Simulation summary

orthorhombic KCrSe3 (Cmcm) | r2SCAN+rVV10 | total magnetic moment per atom: 0.00 Bohr magnetons per atom
hexagonal LuHS (P-6m2) | r2SCAN+D4, with polar phonons by Feynman's polaron | phonon-renormalised electron mass (Fröhlich polaron): 0.318 m_0 | m_pol* (large hole polaron): 0.243 m_0
CeRuP (I41md) | GGA-PBE | total magnetic moment per atom: 0.00 Bohr magnetons per atom
hexagonal RbBeAs (P63/mmc) | HSE | calculated direct band gap: 1.52 eV